Computed values

Au1 P2 Si4 (C2/m, monoclinic) by HSE -> cell volume per atom 17.7 Å3/atom